When rhombohedral Bi₂YLa [R-3m] is calculated with DFT-LDA, the incompressibility is 61 GPa.

We ran GGA-PBEsol on cubic PbY₃C [Pm-3m] and found that its incompressibility is 84 GPa.

When monoclinic Sc₆SiSe₅ [C2/m] is calculated with GGA-PBEsol, the incompressibility is 86 GPa.

When monoclinic Au₂Ag₇ [C2/m] is calculated with PET-OMat-S (machine-learned potential), the incompressibility is 97 GPa.

We ran GGA-PBEsol on trigonal La₃GeS₂ [P-3m1] and found that its incompressibility is 73 GPa.

When trigonal CoAgRb₂Cl₆ [P-3m1] is calculated with GGA-PBEsol, the incompressibility is 12 GPa.

We ran PET-MAD-S 1.6 (machine-learned potential) on triclinic LuLiSeS [P1] and found that its incompressibility is 49 GPa.

When monoclinic Ru₁₆SiGe [C2/m] is calculated with MACE-MPA-0 (machine-learned potential), the incompressibility is 260 GPa.